PBEsol run on ordered Zr0.5Ti0.5O2(100) surface (space group P21), 9.9 Å film finished: EA = 4.75 eV
r²SCAN run on Cd2HgSeTe2(11-20) surface (space group P3m1), 9.0 Å film finished: EA = 4.01 eV
LDA run on PtNiS2 (space group R3m), sheet, 1 layer finished: calculated band gap = 0.00 eV
PBEsol run on pyrite-type PtSb2 (space group Pa-3), neutral missing platinum atom, 24-atom cell finished: average DOS within approximately ±0.4 eV of the Fermi level = 0.364 states/eV per atom
LDA run on TlAlBr4 (space group C2/m), sheet, 1 layer finished: ionization energy = 6.54 eV
optB86b-vdW run on Ni3S4 (space group Fd-3m), neutral missing nickel atom (6-fold site), 28-atom cell, Ni-rich (remark: doubtful: it includes the strain energy of another functional's geometry) finished: ΔE_f = 2.15 eV
PBE run on ordered InP0.5Sb0.5(11-20) surface (space group P3m1), 6.6 Å film finished: ionization energy = 4.89 eV
PBEsol run on ordered In0.6Al0.4As0.8Sb0.2 (space group Cm) finished: calculated HOMO-LUMO energy gap ΔE_HL = 0.000 eV
PBE+D3(BJ) run on gamma-GaSe, sheet, 2 layers finished: mean nearest-neighbour (NN) spacing = 2.462 Å, geometric thickness (center to center of the outermost atoms) = 12.76 Å, mean interlayer distance = 7.951 Å
PBEsol run on CoNi2Al3 (space group P-3m1), neutral nickel antisite on the aluminum site (next to 2 Co and 6 Ni), 36-atom cell, from the pure elements finished: ΔE_f = 1.21 eV
PBEsol run on Ir3Pt(010) surface (space group Pmmn), 7.7 Å film finished: surface energy σ = 3.04 J/m2
PBEsol run on In2GaP3 (space group I-4m2), cadmium atom occupying a gallium lattice site, under -1% of biaxial strain in the (001) plane (on the ordered crystal's own axes), 1 in 5 finished: substitution energy = 1.26 eV